crystal	space group	case	method	remark	result
Ge8S3Se3Te2	Cm	sheet, 2 layers	r²SCAN+rVV10	-	average nearest-neighbor distance 2.515 Å; height difference Δz between the highest and lowest atoms 19.27 Å; mean interlayer d-spacing 11.04 Å
Rh5AgIn4	P4/mmm	-	PET-MAD-S 1.6 (machine-learned potential)	-	elastic stiffness constant C44 83.62 GPa; ν_H 0.322; polycrystalline longitudinal sound velocity 4.537 km s⁻¹; transverse acoustic velocity v_T in polycrystalline form 2.326 km s⁻¹; θ_D from elastic constants 305.8 K
Mg2YAu	F-43m	scandium at the yttrium position, 1 out of 8	MACE-MPA-0 (machine-learned potential)	-	substitution energy E_sub 0.10 eV
SiSSe	Cmmm	I substituting for Se, 1 in 16	r²SCAN+D3(BJ)	-	unit-cell parameter a 8.520 Å; lattice constant b 9.912 Å; c-axis lattice parameter 3.574 Å; average nearest-neighbor distance at the 2-coordinate dopant site 2.604 Å; per-atom volume change ΔV/V_0 1.644 %
MgCdSSe	Pmn2_1	(110) slab, 10.8 Å thick film	HSE06	-	average nearest-neighbor distance 2.464 Å; height difference between the highest and lowest nuclei in the film 9.113 Å; shortest interatomic distance 2.328 Å
Ni3Cu	C2/m	(010) slab, 3.7 Å thick film	HISS	doubtful: it includes the strain energy of another functional's geometry	surface energy σ 1.64 J m-2
TaNbW6	P4/mmm	-	r2SCAN	-	unit-cell parameter a 4.517 Å; c-axis lattice parameter 6.391 Å
Y7ScO12	Pm	-	r2SCAN	-	density ρ 5.652 g/cm^3; average nearest-neighbor distance 2.232 Å; unit-cell parameter a 5.936 Å; lattice constant b 3.283 Å; c-axis lattice parameter 12.95 Å; conventional unit cell angle β 90.48 degrees
TaMo7	R-3m	(10-10) surface, 3.9 Å film	HSE06	-	work function φ 4.08 eV
ordered Ba0.8Sr0.2Au	P4/mmm	(110) slab, 11.0 Å thick film	vdW-DF3-opt2	-	DOS within ~0.2 eV of E_F 0.916 states/eV per atom
LaIrNi2	R3m	-	PET-OMat-S (machine-learned potential)	-	volume per atom 19.1 A^3/atom
LiBeAs	P6_3mc	(11-20) slab, 7.7 Å thick film	HISS	-	ionization potential 4.49 eV
MgTaPt2	-	thin film exposing the (110) face, slab thickness of about 12 Å	MS-PBEl	-	DOS within ~0.2 eV of E_F 0.604 states/eV per atom
Ga4AlN2P3	R3m	(11-20) surface, 3.6 Å film	SCAN+rVV10	-	calculated lowest direct bandgap 2.705 eV
AgCuIn2Bi2	F222	(110) slab, 9.7 Å thick film	r²SCAN+SOC	-	work function φ 4.13 eV
LiNi2P2	I4/mmm	neutral phosphorus-site vacancy, 25-atom supercell	r²SCAN+rVV10	-	DOS within ~0.4 eV of E_F 0.512 states/eV per atom
Ti2Mo3Si3	Ibam	(010) slab, 9.7 Å thick film	LDA	-	calculated band gap E_g 0.00 eV
Sr5Ag2In	Fmmm	-	rMS-RPBEl	-	DOS within ~0.4 eV of E_F 0.768 states/eV per atom
MnAlGe	Pnma	(100) surface, 9.3 Å film	vdW-DF-C09	-	work function φ 4.28 eV
ordered CdS0.75Te0.25	Cm	(010) slab, 6.4 Å thick film	vdW-DF3-opt1	doubtful: it includes the strain energy of another functional's geometry	surface energy σ 0.41 J m-2
GeSbTe3	R-3	-	HISS	-	calculated lowest direct bandgap 0.799 eV
ordered GaTe0.5Se0.5	C2/m	-	r²SCAN+rVV10	doubtful	m_e* 0.30 m_0
Au3Sn	Cmcm	-	PBEsol	-	formation enthalpy -0.04 eV atom⁻¹
Ti2CoNiSi2	Pmc21	-	PBEsol	-	volume per atom 12.7 A^3/atom